According to DFT (r2SCAN), the CsCl-type RuAl(110) / 4 atomic planes of Mo2N (fcc metal with ordered N in half of its octahedral holes)(001) / CsCl-type RuAl(110) junction (written from the bottom layer up, lattice-matched with 7:5:7 surface cells, strains up to 1.2%, close-packed rows misoriented by 9° at the lower interface and 9° at the upper) (remark: an idealized interface) has an interlayer spacing at the bottom RuAl/Mo₂N interface of 2.28 Å, a min. Al-N interatomic distance, RuAl/Mo₂N (bottom interface) of 3.36 Å, a min. Al-Mo interatomic distance, RuAl/Mo₂N (bottom interface) of 2.55 Å, a min. Ru-N interatomic distance, RuAl/Mo₂N (bottom interface) of 2.13 Å and a min. Ru-Mo interatomic distance, RuAl/Mo₂N (bottom interface) of 2.28 Å.

According to r2SCAN on r2SCAN+rVV10 geometries, an O atom (in CHO2; bonded to H and C) of reacted HCOOH (split into CHO2 (on Ru) and H (on Ru)) on bare Ru(0001) (coverage 0.99 per nm²) (remark: other products may be lower) has a ground-state Bader charge of O of -1.19 e, a net Bader charge of the core-ionized oxygen atom, core-hole charge included of -0.75 e and a gain in QTAIM electron population of the adsorbate due to the core hole (exaggerates the charge transfer) of 0.63.